DFT results

We ran r2SCAN on LiMgPt (F-43m) and found that its density is 6.71 g/cm³, its cohesive energy is 3.42 eV/atom and its states at Fermi level is 0.485 per eV per atom.
We ran r²SCAN+rVV10 on BNZn (R-3m) and found that its density is 4.58 g/cm³, its energy above competing phases is 29 meV/atom, its cohesive energy is 5.17 eV/atom and its states at Fermi level is 0.06 per eV per atom.
When Zn3Ga2Si3N8 (P-4) is calculated with r²SCAN+rVV10, the density is 5.29 g/cm³, the energy above competing phases is 22 meV/atom and the cohesive energy is 4.92 eV/atom.
When BiCsNa2 (R-3m) is calculated with PBE, the density is 3.78 g/cm³, the energy above competing phases is 9 meV/atom, the cohesive energy is 1.72 eV/atom and the states at Fermi level is 0.01 per eV per atom.